Simulation summary

According to r2SCAN, titanium monosilicide (P4/mmm) (on the lattice of TiAl) (remark: without LO-TO splitting) has a top zone-centre optical mode of 279 cm^-1. According to PET-OMat-S (machine-learned potential), Sr2FeO2F2 (I4/mmm) (-3.6% uniaxial strain along [110]) (remark: without LO-TO splitting) has a top zone-centre optical mode of 540 cm^-1. At the HSE06 level, ordered Ge0.2Si0.8 (I-4m2) (at 1.5 GPa) (remark: without LO-TO splitting) shows a top zone-centre optical mode of 519 cm^-1. According to PBEsol, Hf3NbCN2 (I4mm) (remark: without LO-TO splitting) has a top zone-centre optical mode of 669 cm^-1. According to PBEsol, CsNa2BiBr6 (R3) (+2.4% biaxial strain in the (0001) plane, other dimensions held) (remark: without LO-TO splitting) has a top zone-centre optical mode of 160 cm^-1. At the PET-OMAD-S (machine-learned potential) level, In4PAs2Sb (P-42m) (remark: without LO-TO splitting) shows a top zone-centre optical mode of 286 cm^-1. According to PBEsol, TaO (R-3m) (remark: without LO-TO splitting) has a top zone-centre optical mode of 320 cm^-1. At the r2SCAN level, Ga2AlAsSb2 (P3m1) (remark: without LO-TO splitting) shows a top zone-centre optical mode of 332 cm^-1.